Computed values

monoclinic Pb₃SnS₄ [Pm], Bi-for-Sn substitution, sublattice concentration 1/4; rVV10 (remark: doubtful); energy of substitution 0.68 eV
α-TeVO₄ [P2₁/c], (001) surface plane, 18.1-Å-thick slab; r2SCAN; surface energy 0.52 J m⁻²
trigonal HfZrCN [P3m1], neutral N vacancy (next to 6 Zr), calculated in a cell of 32 atoms; r2SCAN; mean outward relaxation of the nearest neighbours around the defect 0.063 Å; largest displacement magnitude among host-lattice atoms 0.094 Å
orthorhombic HfZrBi [Pnma], (001) surface plane, 14.2-Å-thick slab; HSE06 (remark: doubtful: it includes the strain energy of another functional's geometry); surface energy 1.49 J m⁻²
NaBS2 [R-3c]; r2SCAN; computed maximum bandgap in the neighbourhood of the Fermi energy 2.837 eV; computed highest occupied to lowest unoccupied eigenvalue gap 2.837 eV
cubic CaTl₃ [Pm3̄m], (111) surface plane, 5.5-Å-thick slab; r2SCAN; mean nearest-neighbour distance 3.276 Å; film thickness measured between the outermost atomic centers 2.887 Å; shortest interatomic distance d_min 3.251 Å
cubic YRhPdIn [F4̄3m], (110) surface plane, 9.4-Å-thick slab; LDA; electron work function 3.59 eV
Sn12GeSiO16 [P3m1]; HSE06; computed maximum bandgap in the neighbourhood of the Fermi energy 2.583 eV; computed highest occupied to lowest unoccupied eigenvalue gap 2.583 eV
monoclinic Co₄Pt₄NiRh₅ [Pm]; PBEsol; net magnetization 0.71 Bohr magnetons per atom
Zr6PdSe2 [P-62m], (10-10) surface, 12.9 Å film; HISS (remark: doubtful: it includes the strain energy of another functional's geometry); surface energy 1.36 J m⁻²
rhombohedral CoPdSi₄ [R3̄m]; MACE-MPA-0 (machine-learned potential); isotropic shear modulus μ (Hill approximation) 48.01 GPa; Hill-averaged Young's modulus 131.7 GPa; single-crystal elastic constant C11 223.7 GPa; single-crystal elastic constant C12 128.0 GPa; single-crystal elastic constant C13 148.9 GPa; single-crystal elastic constant C33 244.2 GPa
trigonal K₂NbCl₆ [P3̄m1], (0001) surface plane, 11.3-Å-thick slab; r2SCAN; surface energy 0.06 J m⁻²
In4GaAl2As7 [P1], neutral As vacancy (site 3 of 7), 28-atom cell, from the pure elements; HSE06 (remark: doubtful: it includes the strain energy of another functional's geometry); defect formation enthalpy ΔHf 3.88 eV
RhPtGe [F-43m], (110) surface, 10.1 Å film; MS-PBEl; average DOS within approximately ±0.2 eV of the Fermi level 0.462 states/eV per atom
cubic TbPo [Fm3̄m], (110) surface plane, 9.0-Å-thick slab; PBEsol; net magnetization 2.81 Bohr magnetons per atom
tetragonal Ba₂CuBiO₆ [I4/mmm]; PBEsol; a 5.765 Å; cell length c 8.259 Å
monoclinic MnCoSi₂ [C2/m]; PBEsol; volume per atom 10.4 Å^3/atom
LaIr2In2 [I4/mmm], (100) surface, 4.3 Å film; vdW-DF-cx (remark: doubtful: it includes the strain energy of another functional's geometry); surface energy 1.38 J m⁻²
tetragonal Cu₂ZnBr₄ [P4̄2m]; HLE17; electron effective mass 0.37 m₀
trigonal ZrP₂O₆F₂ [P3̄m1], two-dimensional structure, 2 monolayers; r2SCAN-L; computed minimum vertical band gap 4.469 eV
tetragonal HfIr₂In [I4/mmm]; r2SCAN; a 4.316 Å; cell length c 7.237 Å; mass per unit volume 16.70 g/cc; mean nearest-neighbour distance 2.816 Å; shortest interatomic distance d_min 2.816 Å
kyanite (Al₂SiO₅), Mo-for-Si substitution (site 2 of 2), sublattice concentration 1/4; HSE06; a 5.599 Å; b 7.248 Å; cell length c 7.975 Å; ⟨d⟩ from the doped site to its 4 NNs 1.879 Å; per-atom volume change ΔV/V0 3.796 %
cubic NbNi₂Sn [Fm3̄m], neutral Ni vacancy, calculated in a cell of 32 atoms; HSE06; average DOS within approximately ±0.4 eV of the Fermi level 0.384 states/eV per atom
Pt3TeS4Se, neutral Se-on-S antisite (site 2 of 2) in a sheet, 36-atom cell, from the pure elements; rev-vdW-DF2 (remark: doubtful: it includes the strain energy of another functional's geometry); defect formation enthalpy ΔHf 0.40 eV
Ni3Fe [P4/nmm]; SOGGA (remark: doubtful: it includes the strain energy of another functional's geometry); heat of formation 0.01 eV atom⁻¹
Mg₅In₂Sn₂, film with its surfaces parallel to the (001) planes, around 12 Å in thickness, indices relative to the ordered structure's axes, outermost In exchanged for Ga; r2SCAN (remark: doubtful); average DOS within approximately ±0.2 eV of the Fermi level 0.336 states/eV per atom
tetragonal RbAuO [I4/mmm]; HSE06; computed band gap 2.69 eV
akimotoite (MgSiO3) [R-3], Cr substituting for Si, 1 in 8; PBEsol; total spin moment per cell 2 Bohr magnetons; maximum site-projected spin moment 1.706 Bohr magnetons
tetragonal Y₄NbN₅ [I4], (100) surface plane, 11.2-Å-thick slab; HSE06; electron work function 2.04 eV
orthorhombic YTaO₄ [Pmn2₁], (110) surface plane, 9.7-Å-thick slab; r2SCAN+SOC (remark: doubtful: the cells may differ in a second way, such as a distortion that only some of them made, so their differences needn't come from the stated change); surface energy 0.61 J m⁻²
YP5 [P21/m], (001) surface, 5.2 Å film; HSE06; computed band gap 0.00 eV
tetragonal HfCo₄Ga₃ [P4/mmm]; PBEsol; volume per atom 12.3 Å^3/atom